Simulation summary

r²SCAN on r²SCAN+rVV10 geometries run on Ru(0001), with a quarter layer of O in hcp hollows (2×2), surface Ru atom (bonded to O and 9 Ru, and to Pt of the adsorbate; 1.1 Å below the adsorbate-free surface's top heavy atom; one of 3 alike) beside intact adsorbed Pt(MeCp)Me3, coverage 0.99 per nm² (remark: partly dissociated, with a bond stretched by over 18%) finished: Bader charge of Ru (ground state) = 0.29 e, Bader charge of Ru (with the core hole, counting its charge) = -0.04 e, range of the initial-state Ru 3d5/2 shifts over the like atoms (highest less lowest) = 0.08 eV
r2SCAN run on Ni2Al3 [P-3m1], Ru on Ni's site finished: Bader charge of Ru = -4.14 e, magnetic moment of Ru = 0 μB, relaxation volume = 6.2 Å³, shortest Ru-Al distance = 2.45 Å, shortest Ru-Ni distance = 2.76 Å